DFT results

Al₂O (space group Fm3̄m); DFT-r2SCAN; formation energy 0.28 eV/atom
ordered Ta₀.₅Nb₁.₅O₃ (space group R3̄), temperature: 300, grain: 50; DFT-r2SCAN; lattice thermal conductivity in its best direction at 300 K by the Boltzmann equation in r2SCAN 15.16 W/(m K); mean lattice thermal conductivity with one isotope of each element at 300 K by the Boltzmann equation in r2SCAN 14.86 W/(m K); share of the heat-carrying phonons' scattering that is by four-phonon collisions at 300 K by the Boltzmann equation in r2SCAN 1.5 %; free path beyond which half of the heat is carried at 300 K by the Boltzmann equation in r2SCAN 147.7 nm; lattice thermal conductivity along a at 300 K by the Boltzmann equation in r2SCAN 14.69 W/(m K); lattice thermal conductivity along b at 300 K by the Boltzmann equation in r2SCAN 14.69 W/(m K)
Zr₆N₅ (space group C2/m); anisotropic Eliashberg theory in r2SCAN; superconducting temperature by anisotropic Eliashberg theory in r2SCAN 4.6 K
WO₃ (space group Pnma), temperature: 300; r2SCAN+rVV10; lattice thermal conductivity along c at 300 K by the Boltzmann equation in r2SCAN 13.76 W/(m K)
TlVTeO₆ (space group Ima2); r2SCAN+U; formation energy -1.61 eV/atom
Fe₃RuB₁₆ (space group P2/m), double counting: fixed, bands: r2scan, kelvin: 600, wavelength: 5000; r2SCAN+DMFT at 600 K with a fixed double counting, paramagnetic, from the conductivity under 0.5 eV; plasma energy of the conductivity under 0.5 eV by DMFT 3.53 eV
KAsSeS (space group Cc); r2SCAN+rVV10; volume 29.1 Å³/atom
BeGa2SnAs4 (space group I-42m); DFT-r2SCAN; net magnetic moment 0.00 μB/atom
LiCr(TeO₃)₂ (space group P3); r2SCANh; net magnetic moment 0.00 μB/atom
CdTe (space group P4₂/mnm); r2SCAN+rVV10; density 5.47 g/cm³; cohesive energy 2.38 eV/atom; vs measured: CdTe (F-43m): density = 5.85 g/cm³ (300 K); CdTe (zincblende, F-43m): cohesive energy = 2.08 eV per atom
SiS₂F₁₂ (space group P3̄); DFT-HSE06; theoretical least direct gap 7.48 eV
Sr2CaPbSe4 (space group P4/mmm), (201) surface; r2SCAN+rVV10; surface energy 0.65 J/m2
Hf2V2O9 (space group Cmce); r2SCAN+U; theoretical least direct gap 3.41 eV
MgZr₄N₆(111) (space group C2/m); DFT-PBEsol; surface energy 1.48 J/m2
NiMn₃N₄ (space group Pm3̄m); DFT-r2SCAN; formation energy -0.36 eV/atom
HfGeO4 (space group I41/a); Meep, on r2SCAN with the gap of HSE06; wire-grid extinction ratio at 193 nm 2.0 dB; wire-grid transmittance at 193 nm 82 %
TcRuB₄ (space group Pmmn); DFT-r2SCAN; volume 8.9 Å³/atom
CoAuO₂ (space group R3̄m); DFT-PBEsol; net magnetic moment 0.00 μB/atom
GdTa3O6 (space group P6322); DFT-r2SCAN; volume 12.9 Å³/atom
ScIr(BO3)2 (space group R-3), (0001) surface; DFT-r2SCAN; surface energy 1.74 J/m2
BiScGe₂Te₆ (space group R3), temperature: 600, bands: hse06, carriers: electrons, doping: 19; strained cells' stresses (r2SCAN+rVV10); longitudinal modulus, as AMSET was given it 46 GPa
HgS (space group C2/c), temperature: 300; derived from AMSET without the carriers' screening of phonons (r2SCAN's bands fitted to HSE06's, with spin-orbit coupling), and from the phonons' Boltzmann equation (r2SCAN+rVV10); peak figure of merit with electrons at 900 K for the lattice scaled from 300 K 1.34
ScGa7N8 (space group Cm); DFT-r2SCAN; static dielectric constant 10.5
LaTcO₅ (space group Cc); r2SCAN with independent particles and HSE06's gap, where absorption reaches 1 per μm (remark: 0.31 eV above the gap); photon energy at which absorption reaches 1 per μm 2.82 eV